Simulation summary

| compound | case | functional | remark | result |
|---|---|---|---|---|
| HCl on the hydroxylated (1̄11) facet of monoclinic-phase HfO₂ bearing both terminal (2.3 nm⁻²) and bridging (2.3 nm⁻²) OH | intact molecule, surface coverage 0.76 nm^-2 | RPBE-D3//r2SCAN+rVV10 | not checked against measurements; at best metastable, as a reacted form is lower in r2SCAN+rVV10 | electronic adsorption energy ΔE_ads, exothermic negative -0.47 eV |
| Si(OEt)4 adsorbed on α-quartz SiO2(0001) with 9.7 geminal silanols per nm² | intact molecule, surface coverage 0.70 nm^-2 | RPBE-D3//r2SCAN+rVV10 | the same calculation in r2SCAN+rVV10 missed its lab check | electronic adsorption energy ΔE_ads, exothermic negative -0.70 eV |
| SF4 adsorbed on amorphous Al2O3 with 7.2 OH per nm² | coverage 0.90 per nm², intact | ωB97M-V//r2SCAN+rVV10 | not checked against measurements; partly dissociated, with a bond stretched by over 18%; one small patch, and a learned potential made the glass; the surface is metastable, as it has a lower form; at best metastable, as a reacted form is lower in r2SCAN+rVV10 | electronic adsorption energy ΔE_ads, exothermic negative -0.91 eV |
| pyrrole adsorbed on amorphous Si3N4 with 4.3 NH2 and 4.3 NH per nm² | intact molecule, surface coverage 0.86 nm^-2 | r2SCAN+rVV10 | not checked against measurements; one small patch, and a learned potential made the glass; the surface is metastable, as it has a lower form | electronic adsorption energy ΔE_ads, exothermic negative -0.79 eV |
| AlCl3 adsorbed on Si(111), with one F on each top Si atom | coverage 0.87 per nm², intact | RPA@PBEsol//r2SCAN+rVV10 | not checked against measurements; an idealized termination; counts from the monomer, though the vapour can be largely dimers | electronic adsorption energy ΔE_ads, exothermic negative -0.42 eV |
| MoF4 adsorbed on Mo(321) | - | rev-vdW-DF2 | this method missed its lab check; some starts fell apart, so it may be short-lived | adsorbate binding energy (negative = attractive) -5.27 eV; reaction energy of formation from solid molybdenum, gaseous HF and gaseous H₂ -4.90 eV |
| AlHMe2 adsorbed on bare Ru(0001) | intact molecule, surface coverage 0.99 nm^-2 | rev-vdW-DF2 | the same calculation in r2SCAN+rVV10 missed its lab check; counts from the monomer, though the vapour can be largely dimers; at best metastable, as a reacted form is lower in r2SCAN+rVV10 | electronic adsorption energy ΔE_ads, exothermic negative -2.57 eV |
| 2,2,6,6-tetramethyl-3,5-heptanedione (enol) adsorbed on 4H-SiC(0001), with one OH on each top Si atom | intact molecule, surface coverage 0.56 nm^-2 | rev-vdW-DF2//r2SCAN+rVV10 | not checked against measurements; an idealized termination | electronic adsorption energy ΔE_ads, exothermic negative -0.65 eV |